Computed values

freestanding HfO2 membrane with (111) faces and 8 cation layers, derived from the monoclinic P21/c polymorph, after adsorption of 4 H2O per 49 Å² on each of the two surfaces by r2SCAN+rVV10 (remark: not checked against measurements) → formation energy relative to monoclinic P21/c bulk and gas-phase H2O at 0 K -29.5 meV per cation
freestanding Hf0.5Zr0.5O2 membrane with (011) faces and 8 cation layers, derived from the monoclinic P21/c polymorph, 2 H2O adsorbed on each side of the slab per 38 Å² cell, alternating Hf and Zr cation planes by PBEsol on r2SCAN+rVV10 geometries (remark: not checked against measurements) → formation energy relative to monoclinic P21/c bulk and gas-phase H2O at 0 K 45.7 meV per cation
a free-standing (001) film of 6 cation layers cut from monoclinic (P21/c) ZrO2, with 4 H2O taken up on each face per 27 Å² cell by r2SCAN on r2SCAN+rVV10 geometries (remark: not checked against measurements) → formation energy relative to monoclinic P21/c bulk and gas-phase H2O at 0 K -263.8 meV per cation